DFT results

## Si hopping along O-Si⁴⁺-O at a Si(001)/SiO2 interface, model A (around 1: Si-O-Si 118° and 132°)
HSE06 (CP2K, on relaxed structures) results
defect formation energy E_form, taking the atom in crystalline silicon as the reference: 4.72 eV
total-energy change for the migration step: -0.948 eV

## a Σ3(112) grain boundary in Mo with S in hole 1, in a 2-fold cell
PET-MAD (a learned potential) results
segregation energy per point defect: 0.334 eV
boundary energy γ: 0.804 J/m^2
excess volume Vex: 0.670 angstrom